1. lithium thioindate (LiInS2) (space group P-3m1): PBEsol (remark: doubtful) direction-averaged hole mass mh (harmonic mean) 0.590 m0
2. Pb4CdTe5 (space group Immm): PBEsol formation energy from the elements -0.3 eV/atom
3. BaCo2F6 (space group P-31m): PBEsol wavenumber of the lowest-lying optical phonon at the Brillouin zone centre (negative if imaginary) 74.41 cm-1
4. ordered Cs0.5KRb0.5AuP (space group Pm): r2SCAN V/N 31 Å3/atom
5. VClBr3 (space group Pmn21), at 4 GPa: PBEsol+SOC magnetic moment 0.2 μB per atom
6. HT-TiPtGe (space group Pnma): LDA formation energy from the elements -0.9 eV/atom
7. δ-Pd2Al3 (space group P-3m1), -1% biaxial strain in the (11-20) plane: HSE06 electronic DOS in a window of about ±0.2 eV centered on the Fermi energy 0.205 states/eV per atom, strain energy 2.866 meV atom⁻¹, mean in-plane stress (negative in compression) -2.946 GPa
8. MoZrTa2Si2 (space group Fmm2): PBEsol formation energy from the elements -0.6 eV/atom
9. YAlGe (space group P-62m): sX-LDA electronic DOS in a window of about ±0.2 eV centered on the Fermi energy 0.306 states/eV per atom
10. Y4Se3S3 (space group Pmc21): HSE06 calculated Eg 1.4 eV
11. Rb2AgAuTe2 (space group P-6m2): PBEsol formation energy from the elements -0.6 eV/atom
12. YAgS2 (space group C2): PET-OMat-S+D3(BJ) (machine-learned potential) (remark: without LO-TO splitting) maximum zone-center phonon frequency (no LO-TO splitting) 293 cm-1
13. SrYCuSe3 (space group Cmcm): r2SCAN wavenumber of the lowest-lying optical phonon at the Brillouin zone centre (negative if imaginary) 48.18 cm-1
14. Ni4AuGa3 (space group P4/mmm): rev-vdW-DF2 (remark: doubtful: it includes the strain energy of another functional's geometry) formation energy from the elements -0.3 eV/atom
15. Zr4GaC2S (space group P-6m2): PBEsol C33 269.5 GPa, C44 116.7 GPa, Hill-averaged Poisson ratio 0.212, aggregate compressional wave velocity VP 6.825 km s⁻¹, polycrystalline transverse sound velocity 4.127 km s⁻¹, elastic Debye temperature θD 541.1 K
16. ordered Au2Sn0.5Si0.5Bi2 (space group Pm), +0.75% biaxial strain in the (001) plane: LDA electronic DOS in a window of about ±0.2 eV centered on the Fermi energy 0.476 states/eV per atom
17. ordered InAs0.4Sb0.6 (space group Imm2): r2SCAN V/N 32 Å3/atom
18. L11 AuCu: WC electronic DOS in a window of about ±0.2 eV centered on the Fermi energy 0.298 states/eV per atom, mean magnitude of the group velocity on the Fermi surface 11.45 10⁵ m/s, ħω_p (directional average) 8.585 eV, Drude ħω_p (ab-plane component) 8.650 eV, Drude plasma frequency for light polarized along c 8.453 eV, bulk resistivity × MFP, directional mean 8.018 10⁻¹⁶ Ω m²
19. ordered Sr0.5Ca0.5HfN2 (space group P4mm), +1.6% biaxial strain in the (001) plane: r2SCAN (remark: without LO-TO splitting) maximum zone-center phonon frequency (no LO-TO splitting) 765 cm-1
20. SrBe2N2 (space group I4/mcm): r2SCAN (remark: doubtful: two programs disagree under PBEsol) CTE perpendicular to c at 300 K 1.679 ×10⁻⁶ K⁻¹
21. Li2MgGa (space group Fm-3m): HSE12s C44 47.48 GPa, Hill-averaged Poisson ratio 0.211
22. Zr6PdSi2 (space group P-62m): r2SCAN crystal density 6.557 g/cm3, average nearest-neighbor distance 2.798 Å, lattice parameter along the a axis 7.588 Å, unit-cell edge length c 3.605 Å, mean distance between the palladium site and the 6 closest atoms 2.697 Å
23. YScZn2Ga2 (space group P-3m1): PET-OMAD-S (machine-learned potential) Voigt–Reuss–Hill shear modulus 59.65 GPa, Hill-averaged Young's modulus 143.7 GPa, C11 181.0 GPa, C12 45.83 GPa, C13 44.27 GPa, C33 114.5 GPa
24. Cs2PoBrCl5 (space group I4mm), +1% biaxial strain in the (100) plane: HSE06 calculated Eg 3.9 eV